Simulation summary

Cl on S's site in free-standing monolayer PdS2 (pentagonal) by dielectric-dependent range-separated hybrid r2SCAN (remark: a charge is only barely stable; such values missed their lab check) => (+/0) donor level above the valence band 0.11 eV, donor ionization energy (+/0) 2.65 eV, ε(+1/0) − E<sub>vac</sub> -6.42 eV
Si, defect pair of Fe in an interstitial position and a substitutional In atom, net spin 4 μB at charge +1 and 3 μB at charge 0 by HISS (remark: this method missed its lab check) => (+/0) donor level above the valence band 0.26 eV, donor ionization energy (+/0) 1.16 eV